reaction Ti(NH3)CpCl* → Ti(NH3)(Cp)* + Cl* on N/Ti-terminated TiN(100); harmonic transition-state theory on rev-vdW-DF2 (remark: this method missed its lab check on barriers); log10 of the forward rate constant in s⁻¹ (200 °C): 5.2; log10 of the forward rate constant in s⁻¹ (300 °C): 6.6; log10 of the forward rate constant in s⁻¹ (400 °C): 7.5
the reaction Si2Cl6* → 2 SiCl3* on Si-terminated NbSi2(10-12) precovered with 13.7 Si per nm², 1.53 nm² cell; harmonic transition-state theory on r2SCAN+rVV10//rev-vdW-DF2 (remark: the same calculation in rev-vdW-DF2 missed its lab check on clean surfaces' barriers; the layer has a lower arrangement that the search missed; DFT didn't follow the whole path; may be too fast, as any rise to the separated fragments isn't counted); log10 of the forward rate constant in s⁻¹ (200 °C): 4.1; log10 of the forward rate constant in s⁻¹ (300 °C): 5.5; log10 of the forward rate constant in s⁻¹ (400 °C): 6.6; log10 of the reaction probability per collision from the gas (300 °C): -6.6
Al(N(CH3)2)(acac)* decomposition to Al(N(CH3)2)* + acac* over RuAl(110) (Al/Ru-terminated), acac: acetylacetonate; harmonic transition-state theory on rev-vdW-DF2 (remark: this method missed its lab check on barriers; DFT didn't follow the whole path); log10 of the forward rate constant in s⁻¹ (200 °C): 2.3; log10 of the forward rate constant in s⁻¹ (300 °C): 4.1; log10 of the forward rate constant in s⁻¹ (400 °C): 5.4; log10 of the backward rate constant in s⁻¹ (300 °C, per site at unit coverages): 9.7
reaction Rh(EtCp)(cod)* + O* → Rh(cyclo[CCH2CH2CHCHCH2CH2CH])(EtCp)* + OH* on Rh(211), cod: 1,5-cyclooctadiene; harmonic transition-state theory on RPBE//rev-vdW-DF2 (remark: an adsorbate's ring lies on the surface, and has nearly left its metal); log10 of the forward rate constant in s⁻¹ (200 °C, per site at unit coverages): 3.6; log10 of the forward rate constant in s⁻¹ (300 °C, per site at unit coverages): 5.3; log10 of the forward rate constant in s⁻¹ (400 °C, per site at unit coverages): 6.5; log10 of the backward rate constant in s⁻¹ (300 °C, per site at unit coverages): -7.1
elementary step C5H6* → C5H5* + H* on the Si/Ti-terminated (0001) surface of Ti5Si3; harmonic transition-state theory on optB88-vdW//rev-vdW-DF2 (remark: the same calculation in rev-vdW-DF2 missed its lab check on barriers; the program warned about an electronic state); log10 of the forward rate constant in s⁻¹ (200 °C): 8.4; log10 of the forward rate constant in s⁻¹ (300 °C): 9.3; log10 of the forward rate constant in s⁻¹ (400 °C): 9.8; log10 of the backward rate constant in s⁻¹ (300 °C, per site at unit coverages): -3.9; log10 of the reaction probability per collision from the gas (300 °C): 0.0
decomposition of surface-bound SiCl2F to surface-bound SiClF and Cl on Si-terminated ZrSi2(021) (c < a < b); harmonic transition-state theory on RPBE//rev-vdW-DF2 (remark: the saddle has no imaginary mode on a rigid slab; the barrier may be too low, as DFT didn't follow the whole path); log10 of the forward rate constant in s⁻¹ (200 °C): 6.0; log10 of the forward rate constant in s⁻¹ (300 °C): 7.1; log10 of the forward rate constant in s⁻¹ (400 °C): 7.8; log10 of the backward rate constant in s⁻¹ (300 °C, per site at unit coverages): 1.8
Si3H8* → SiH3SiHSiH3* + H* on TaSi2(10-12), Si-terminated, 7.9 CH3 nm⁻² precoverage, 1.53 nm² cell; harmonic transition-state theory on RPBE//rev-vdW-DF2 (remark: the surface itself rearranges; the layer rearranges into a lower form than its reference; an adsorbed state may be short-lived; it may split as it lands; the layer has a lower arrangement that the search missed; the saddle has no imaginary mode on a rigid slab; counts from the reactant's rearranged layer; the top may be too high, as its layer is in a higher form than the reactant's; the saddle is mainly another motion than the bond's breaking; further bonds break past the saddle; the reactant is unbound in this method, so this means little); log10 of the forward rate constant in s⁻¹ (200 °C): -22.5; log10 of the forward rate constant in s⁻¹ (300 °C): -17.0; log10 of the forward rate constant in s⁻¹ (400 °C): -13.2
reaction Al(CH3)2Cl* → Al(CH3)2* + Cl* on Al-terminated θ-CuAl2(001) precovered with 2.2 Me-amd per nm², 1.83 nm² cell, Me-amd: N,N'-dimethylacetamidinate; harmonic transition-state theory on rev-vdW-DF2 (remark: this method missed its lab check on clean surfaces' barriers; the layer rearranges into a lower form than its reference; the layer has a lower arrangement that the search missed; counts from the reactant's rearranged layer; the top may be too high, as its layer is in a higher form than the reactant's; may be too fast, as any rise to the separated fragments isn't counted); log10 of the forward rate constant in s⁻¹ (200 °C): 8.4; log10 of the forward rate constant in s⁻¹ (300 °C): 9.2; log10 of the forward rate constant in s⁻¹ (400 °C): 9.7
the reaction CCCH2CH2CH(O)CO* → CCCH2CH2CHO* + CO* on Ir(100); harmonic transition-state theory on RPBE//rev-vdW-DF2; log10 of the forward rate constant in s⁻¹ (200 °C): 8.5; log10 of the forward rate constant in s⁻¹ (300 °C): 9.5; log10 of the forward rate constant in s⁻¹ (400 °C): 10.2; log10 of the backward rate constant in s⁻¹ (300 °C, per site at unit coverages): -3.0
the reaction CoH(PF3)4* → Co(PF3)4* + H* on Si-terminated CoSi2(111) precovered with 5.4 Cl per nm², 1.49 nm² cell; harmonic transition-state theory on r2SCAN+rVV10//rev-vdW-DF2 (remark: the same calculation in rev-vdW-DF2 missed its lab check on clean surfaces' barriers; only an estimate, as no saddle converged; may be too fast, as any rise to the separated fragments isn't counted); log10 of the forward rate constant in s⁻¹ (200 °C): 1.8; log10 of the forward rate constant in s⁻¹ (300 °C): 3.7; log10 of the forward rate constant in s⁻¹ (400 °C): 5.0; log10 of the reaction probability per collision from the gas (300 °C, if the layer doesn't block it): -7.0
CH3OH* → CH2OH* + H* on Ru(0001) precovered with 2.9 tmm nm⁻², 1.02 nm² cell, tmm: trimethylenemethane; harmonic transition-state theory on rev-vdW-DF2 (remark: this method missed its lab check on clean surfaces' barriers); log10 of the forward rate constant in s⁻¹ (200 °C): 3.6; log10 of the forward rate constant in s⁻¹ (300 °C): 4.7; log10 of the forward rate constant in s⁻¹ (400 °C): 5.6; log10 of the backward rate constant in s⁻¹ (300 °C, per site at unit coverages): 8.0; log10 of the reaction probability per collision from the gas (300 °C, if the layer doesn't block it): -8.2
reaction Ti(CH3CH(CH3)O)4* → Ti(CH3CH(CH3)O)3(CH3C(CH3)O)* + H* on Si-terminated C54-TiSi2(111) precovered with 17.6 Ti per nm², 1.82 nm² cell; harmonic transition-state theory on r2SCAN+rVV10//rev-vdW-DF2 (remark: the same calculation in rev-vdW-DF2 missed its lab check on clean surfaces' barriers; may include the slab's own magnetism; an adsorbed state may be short-lived; the surface itself rearranges; only an estimate, as no saddle converged; may be too fast, as any rise to the separated fragments isn't counted); log10 of the forward rate constant in s⁻¹ (200 °C): 8.5; log10 of the forward rate constant in s⁻¹ (300 °C): 9.2; log10 of the forward rate constant in s⁻¹ (400 °C): 9.7